Simulation summary

compound & case & functional & remark & result \\
\hline
short-circuited Pt/BaTiO3/Pt heterostructure (tetragonal P4mm film, all layers (001)-oriented) & 17 cation planes thick, ending in TiO2, fcc Pt strained to fit the film, abrupt single-domain model & RPBE on r2SCAN+rVV10 geometries & the same calculation in r2SCAN+rVV10 missed its lab check; carriers spilled into the film in r2SCAN+rVV10, so barriers and fields reflect a pinned band edge, not the interface; includes any change in the interface's bonding & n-type Schottky barrier for P away from the electrode relative to P toward it 0.54 eV \\
a shorted capacitor of polar (Pca21) ZrO2 (001) between Ag(111) electrodes & 8 cation planes thick, fcc Ag strained to fit the film, abrupt single-domain model, polarization counted from cubic fluorite & RPBE on r2SCAN+rVV10 geometries & the same calculation in r2SCAN+rVV10 missed its lab check; the electrode is strained by up to 5.3%; includes any change in the interface's bonding & n-type Schottky barrier for P away from the electrode relative to P toward it 0.14 eV \\
short-circuited Rh(001)/Hf0.5Zr0.5O2(001)/Rh(001) capacitor with the film in the ferroelectric Pca2_1 phase & tFE = 8 cation layers, ordered alloy, Rh (FCC) strained to match the FE, single domain, abrupt metal/FE interfaces, P = 0 for cubic fluorite & r2SCAN+rVV10 & this method missed its lab check; the electrode is strained by up to 6.2%; an electrode reconstructed; includes any change in the interface's bonding & n-type Schottky barrier for P away from the electrode relative to P toward it -0.39 eV; Φn(P away from electrode) − Φn(P toward electrode), scaled to a thick film -0.35 eV; effective electrode screening length (λ_eff) -0.028 angstrom \\
MFM capacitor at V = 0 (film: Pca21 Hf0.5Zr0.5O2 (001), both electrodes: TiB2 (0001) with Ti termination) & ferroelectric: ordered alloy, 8 cation layers, single domain, electrodes: AlB2-type TiB2 strained to the ferroelectric, interfaces: abrupt, polarization reference: cubic fluorite & r2SCAN+rVV10 & this method missed its lab check; a band edge is near the Fermi level in r2SCAN+rVV10, so carriers may spill into the film; includes any change in the interface's bonding & n-type Schottky barrier for P away from the electrode relative to P toward it 0.60 eV; Φn(P away from electrode) − Φn(P toward electrode), scaled to a thick film 0.70 eV; effective electrode screening length (λ_eff) 0.057 angstrom \\
short-circuited metal-insulator-metal stack (metal: Rh(111), insulator: wurtzite AlN(0001)) & 8-cation-layer film, fcc Rh electrodes strained to the film's lattice, monodomain, sharp interfaces & RPBE on r2SCAN+rVV10 geometries & the same calculation in r2SCAN+rVV10 missed its lab check; includes any change in the interface's bonding & n-type Schottky barrier for P away from the electrode relative to P toward it 0.06 eV \\
MFM capacitor at V = 0 (film: Pca21 Hf0.5Zr0.5O2 (001), both electrodes: TiN (111) with Ti termination) & 8 cation planes thick, ordered alloy, at -1% biaxial strain, rock-salt TiN strained to fit the film, abrupt single-domain model, polarization counted from cubic fluorite & LDA on r2SCAN+rVV10 geometries & the same calculation in r2SCAN+rVV10 missed its lab check; includes any change in the interface's bonding & n-type Schottky barrier for P away from the electrode relative to P toward it 0.08 eV \\
short-circuited metal-insulator-metal stack (metal: Pd(111), insulator: wurtzite Al0.67Sc0.33N(0001)) & sharp-interface monodomain model, 8 cation planes, ordered supercell with zigzag minority-cation chains, Pd (fcc, Fm-3m) strained to the film's in-plane cell & TASK on r2SCAN+rVV10 geometries & the same calculation in r2SCAN+rVV10 missed its lab check; includes any change in the interface's bonding & n-type Schottky barrier for P away from the electrode relative to P toward it 0.32 eV \\
short-circuited Pt/PbTiO3/Pt heterostructure (tetragonal P4mm film, all layers (001)-oriented) & TiO2-terminated film of 17 cation planes under -2% biaxial strain, fcc Pt electrodes coherently strained to the film, sharp interfaces, monodomain & PBEsol on r2SCAN+rVV10 geometries & the same calculation in r2SCAN+rVV10 missed its lab check; includes any change in the interface's bonding & n-type Schottky barrier for P away from the electrode relative to P toward it -0.24 eV \\
capacitor at V = 0 (film: wurtzite Al0.67Sc0.33N (0001), both electrodes: NbN (111) with Nb termination) & ferroelectric: 8 cation layers, single domain, ordering: zigzag minority-cation chains, electrodes: rock-salt NbN strained to the ferroelectric, interfaces: abrupt & r2SCAN+rVV10 & this method missed its lab check; the electrode is strained by up to 5.0%; includes any change in the interface's bonding & n-type Schottky barrier for P away from the electrode relative to P toward it 0.62 eV; Φn(P away from electrode) − Φn(P toward electrode), scaled to a thick film 0.65 eV; effective electrode screening length (λ_eff) 0.027 angstrom \\
polar Pca2_1 Hf0.5Zr0.5O2(001) slab between the (110) faces of two molybdenum electrodes shorted together & 8 cation planes thick, ordered alloy, bcc Mo strained to fit the film, abrupt single-domain model, polarization counted from cubic fluorite, with W in place of all the outermost cations and 1 O added for each outermost cation at its top interface, at the top electrode & LDA on r2SCAN+rVV10 geometries & the same calculation in r2SCAN+rVV10 missed its lab check; includes any change in the interface's bonding & n-type Schottky barrier for P away from the electrode relative to P toward it 0.77 eV \\
polar Pca2_1 HfO2(001) slab between the (0001) faces of two rhenium electrodes shorted together & 8-cation-layer monodomain film, sharp interfaces, hcp Re electrodes strained to the film lattice, P referenced to cubic fluorite & r2SCAN+rVV10 & this method missed its lab check; the electrode is strained by up to 5.3%; includes any change in the interface's bonding & n-type Schottky barrier for P away from the electrode relative to P toward it -1.07 eV; Φn(P away from electrode) − Φn(P toward electrode), scaled to a thick film -0.87 eV; effective electrode screening length (λ_eff) -0.070 angstrom \\
MFM capacitor at V = 0 (film: Pca21 Hf0.5Zr0.5O2 (001), both electrodes: RuO2 (100) with O termination) & 8 cation planes thick, ordered alloy, rutile RuO2 strained to fit the film, abrupt single-domain model, polarization counted from cubic fluorite & r2SCAN+rVV10 & this method missed its lab check; sensitive to spin; includes any change in the interface's bonding & n-type Schottky barrier for P away from the electrode relative to P toward it 1.61 eV; Φn(P away from electrode) − Φn(P toward electrode), scaled to a thick film 2.89 eV; effective electrode screening length (λ_eff) 0.233 angstrom \\
a shorted capacitor of polar (Pca21) HfO2 (001) between Ti-ended TiN(111) electrodes & 8 cation planes thick, rock-salt TiN strained to fit the film, abrupt single-domain model, polarization counted from cubic fluorite & LDA on r2SCAN+rVV10 geometries & the same calculation in r2SCAN+rVV10 missed its lab check; includes any change in the interface's bonding & n-type Schottky barrier for P away from the electrode relative to P toward it -0.01 eV \\
a shorted capacitor of tetragonal (P4mm) BaTiO3 (001) between Co-ended CoAl(001) electrodes & 16 cation planes thick, ending in TiO2 below and BaO above, CsCl-type CoAl strained to fit the film, abrupt single-domain model, at the top electrode & PBEsol on r2SCAN+rVV10 geometries & the same calculation in r2SCAN+rVV10 missed its lab check; carriers spilled into the film in r2SCAN+rVV10, so barriers and fields reflect a pinned band edge, not the interface; sensitive to spin; includes any change in the interface's bonding & n-type Schottky barrier for P away from the electrode relative to P toward it 0.58 eV \\
polar Pca2_1 ZrO2(001) slab between the (111) faces of two palladium electrodes shorted together & 8-cation-layer monodomain film, abrupt interfaces, face-centered cubic palladium strained to match, cubic fluorite as the polarization reference & LDA on r2SCAN+rVV10 geometries & the same calculation in r2SCAN+rVV10 missed its lab check; the electrode is strained by up to 5.9%; includes any change in the interface's bonding & n-type Schottky barrier for P away from the electrode relative to P toward it -0.31 eV \\
polar Pca2_1 Hf0.5Zr0.5O2(001) slab between the (111) faces of two platinum electrodes shorted together & tFE = 8 cation layers, ordered alloy, Pt (FCC) strained to match the FE, single domain, abrupt metal/FE interfaces, P = 0 for cubic fluorite & TASK on r2SCAN+rVV10 geometries & the same calculation in r2SCAN+rVV10 missed its lab check; the electrode is strained by up to 5.7%; an electrode reconstructed; includes any change in the interface's bonding & n-type Schottky barrier for P away from the electrode relative to P toward it -0.15 eV \\
a shorted capacitor of polar (Pca21) Hf0.5Zr0.5O2 (001) between W(110) electrodes & 8 cation planes thick, ordered alloy, bcc W strained to fit the film, single domain, polarization counted from cubic fluorite, with Si in place of all the outermost cations at its top interface, at the bottom electrode & r2SCAN+rVV10 & this method missed its lab check; an interface reacted; includes any change in the interface's bonding & n-type Schottky barrier for P away from the electrode relative to P toward it -0.50 eV; Φn(P away from electrode) − Φn(P toward electrode), scaled to a thick film -0.50 eV; effective electrode screening length (λ_eff) -0.040 angstrom \\
a shorted capacitor of tetragonal (P4mm) BaTiO3 (001) between TiN(001) electrodes & 17 cation planes thick, ending in BaO, rock-salt TiN strained to fit the film, abrupt single-domain model & TASK on r2SCAN+rVV10 geometries & the same calculation in r2SCAN+rVV10 missed its lab check; the electrode is strained by up to 6.1%; carriers spilled into the film in r2SCAN+rVV10, so barriers and fields reflect a pinned band edge, not the interface; includes any change in the interface's bonding & n-type Schottky barrier for P away from the electrode relative to P toward it -0.48 eV \\
capacitor at V = 0 (film: wurtzite AlN (0001), both electrodes: IrO2 (100) with O termination) & 8-cation-layer single-domain film, rutile-type IrO2 coherently strained to it & RPBE on r2SCAN+rVV10 geometries & the same calculation in r2SCAN+rVV10 missed its lab check; an electrode reconstructed; an interface reacted; includes any change in the interface's bonding & n-type Schottky barrier for P away from the electrode relative to P toward it 0.25 eV \\
MFM capacitor at V = 0 (film: Pca21 Hf0.5Zr0.5O2 (001), both electrodes: NbN (111) with N termination) & 8 cation layers, ordered alloy, rock-salt NbN strained to match the film, abrupt interfaces, single domain, polarization referenced to cubic fluorite & PBEsol on r2SCAN+rVV10 geometries & the same calculation in r2SCAN+rVV10 missed its lab check; an electrode reconstructed; includes any change in the interface's bonding & n-type Schottky barrier for P away from the electrode relative to P toward it -1.28 eV \\
a shorted capacitor of polar (Pca21) ZrO2 (001) between C-ended TaC(111) electrodes & 8 cation planes thick, rock-salt TaC strained to fit the film, abrupt single-domain model, polarization counted from cubic fluorite & PBEsol on r2SCAN+rVV10 geometries & the same calculation in r2SCAN+rVV10 missed its lab check; an electrode reconstructed; includes any change in the interface's bonding & n-type Schottky barrier for P away from the electrode relative to P toward it -0.03 eV \\
MFM capacitor at V = 0 (film: Pca21 HfO2 (001), both electrodes: IrO2 (100) with O termination) & 8 cation planes thick, rutile IrO2 strained to fit the film, abrupt single-domain model, polarization counted from cubic fluorite & PBEsol on r2SCAN+rVV10 geometries & the same calculation in r2SCAN+rVV10 missed its lab check; the electrode is strained by up to 5.1%; includes any change in the interface's bonding & n-type Schottky barrier for P away from the electrode relative to P toward it 1.79 eV \\
a shorted capacitor of tetragonal (P4mm) PbTiO3 (001) between Ir-ended IrAl(001) electrodes & 16 cation planes thick, ending in TiO2 below and PbO above, CsCl-type IrAl strained to fit the film, abrupt single-domain model, at the top electrode & spin-polarized r2SCAN+rVV10 on geometries relaxed without spin & the same calculation in r2SCAN+rVV10 missed its lab check; the electrode is strained by up to 8.3%; carriers spilled into the film in r2SCAN+rVV10, so barriers and fields reflect a pinned band edge, not the interface; includes any change in the interface's bonding & n-type Schottky barrier for P away from the electrode relative to P toward it -0.09 eV \\
short-circuited metal-insulator-metal stack (metal: Cu(111), insulator: wurtzite AlN(0001)) & 8-cation-layer film, fcc Cu electrodes strained to the film's lattice, monodomain, sharp interfaces & RPBE on r2SCAN+rVV10 geometries & the same calculation in r2SCAN+rVV10 missed its lab check; includes any change in the interface's bonding & n-type Schottky barrier for P away from the electrode relative to P toward it 0.36 eV \\
a shorted capacitor of wurtzite Ga0.67Sc0.33N (0001) between Ti(0001) electrodes & 8 cation planes thick, ordered alloy with zigzag chains of the rarer cation, hcp Ti strained to fit the film, single domain & r2SCAN+rVV10 & this method missed its lab check; an electrode reconstructed; an interface reacted; includes any change in the interface's bonding & n-type Schottky barrier for P away from the electrode relative to P toward it -0.60 eV; Φn(P away from electrode) − Φn(P toward electrode), scaled to a thick film -0.58 eV; effective electrode screening length (λ_eff) -0.022 angstrom \\
MFM capacitor at 0 V (ferroelectric: Pca21 ZrO2 (111), both electrodes: V-terminated VN (111)) & d = 6 cation planes, B1-phase VN strained to be commensurate with the film, one domain, abrupt junctions, P referred to the cubic fluorite parent phase & r2SCAN+rVV10 & this method missed its lab check; the electrode is strained by up to 6.5%; an electrode reconstructed; includes any change in the interface's bonding & n-type Schottky barrier for P away from the electrode relative to P toward it -0.31 eV; Φn(P away from electrode) − Φn(P toward electrode), scaled to a thick film -0.27 eV; effective electrode screening length (λ_eff) -0.038 angstrom \\
a shorted capacitor of wurtzite Al0.67Sc0.33N (0001) between Pt(111) electrodes & 8 cation planes thick, ordered alloy with zigzag chains of the rarer cation, fcc Pt strained to fit the film, abrupt single-domain model, with 1/3 N removed for each outermost cation at its top interface, at the bottom electrode & TASK on r2SCAN+rVV10 geometries & the same calculation in r2SCAN+rVV10 missed its lab check; includes any change in the interface's bonding & n-type Schottky barrier for P away from the electrode relative to P toward it -0.61 eV \\
wurtzite AlN(0001) capacitor with shorted CoAl(110) electrodes & 8-cation-plane slab, CoAl in the CsCl structure epitaxially strained to the slab, atomically abrupt contacts, no domain walls & spin-polarized r2SCAN+rVV10 on geometries relaxed without spin & the same calculation in r2SCAN+rVV10 missed its lab check; includes any change in the interface's bonding & n-type Schottky barrier for P away from the electrode relative to P toward it -0.50 eV \\
short-circuited metal-ferroelectric-metal capacitor of P4mm KNbO3(001) with SrO-terminated SrMoO3(001) as the metal & tFE = 17 cation layers, NbO2-terminated, cubic perovskite SrMoO3 strained to the FE lattice, sharp interfaces, single domain & PBEsol on r2SCAN+rVV10 geometries & the same calculation in r2SCAN+rVV10 missed its lab check; sensitive to the k-mesh; carriers spilled into the film in r2SCAN+rVV10, so barriers and fields reflect a pinned band edge, not the interface; rough, as the potential in the film isn't linear; includes any change in the interface's bonding & n-type Schottky barrier for P away from the electrode relative to P toward it 0.01 eV \\
short-circuited metal-insulator-metal stack (metal: Al(111), insulator: wurtzite Al0.67Sc0.33N(0001)) & 8 cation planes thick, ordered alloy with zigzag chains of the rarer cation, fcc Al strained to fit the film, abrupt single-domain model, with 2/3 N added for each outermost cation at its top interface, at the bottom electrode & LDA on r2SCAN+rVV10 geometries & the same calculation in r2SCAN+rVV10 missed its lab check; an electrode reconstructed; includes any change in the interface's bonding & n-type Schottky barrier for P away from the electrode relative to P toward it -0.05 eV \\
short-circuited metal-ferroelectric-metal capacitor of P4mm BaTiO3(001) with SrO-terminated SrRuO3(001) as the metal & 17 cation planes thick, ending in TiO2, cubic perovskite SrRuO3 strained to fit the film, abrupt single-domain model, with Zr in place of all the outermost cations at its top interface, at the top electrode & RPBE on r2SCAN+rVV10 geometries & the same calculation in r2SCAN+rVV10 missed its lab check; a band edge is near the Fermi level in r2SCAN+rVV10, so carriers may spill into the film; includes any change in the interface's bonding & n-type Schottky barrier for P away from the electrode relative to P toward it 0.24 eV \\
wurtzite-structured AlN(0001) thin film with ruthenium (0001) top and bottom electrodes shorted together & 6 cation planes thick, hcp Ru strained to fit the film, abrupt single-domain model & r2SCAN+rVV10 & this method missed its lab check; the film is so thin that its interfaces distort its middle; sensitive to the k-mesh; includes any change in the interface's bonding & n-type Schottky barrier for P away from the electrode relative to P toward it -0.15 eV; Φn(P away from electrode) − Φn(P toward electrode), scaled to a thick film -0.15 eV; effective electrode screening length (λ_eff) -0.005 angstrom \\